Computed values

1. Ra₂LaSbO₆ (space group R3̄, no. 148), in the Ra₂LaBiO₆ lattice: PBEsol wavenumber of the lowest-lying optical phonon at the Brillouin zone centre (negative if imaginary) 27.87 cm-1, ⟨ε_∞⟩ 4.481, long-wavelength index of refraction (isotropic average) 2.117, birefringence Δn (n_e − n_o) -0.005
2. ordered In₀.₂Ga₀.₈As₀.₄Sb₀.₆ (space group R3m, no. 160), -1.5% [0001] uniaxial strain: PBEsol wavenumber of the lowest-lying optical phonon at the Brillouin zone centre (negative if imaginary) 31.21 cm-1
3. WPt₅ (space group P6̄2m, no. 189): r2SCAN wavenumber of the lowest-lying optical phonon at the Brillouin zone centre (negative if imaginary) 73.68 cm-1
4. L10 CoPt, -2% [001] uniaxial strain: MEAM (force field) wavenumber of the lowest-lying optical phonon at the Brillouin zone centre (negative if imaginary) 182.8 cm-1